First-principles data

* Rh(CH3C(O)CHC(CH2)O)(CO)2(ads) → Rh(CO)2(ads) + CH3C(O)CHC(CH2)O(ads) on Rh(100): rev-vdW-DF2 TS Rh···O distance (bond cleavage) 2.69 Å, imaginary frequency of the transition state (magnitude, rigid slab) 25 cm^-1, transition-state net Bader charge of the adsorbate -1.03 e, zero-point energy contribution to the forward activation barrier -0.03 eV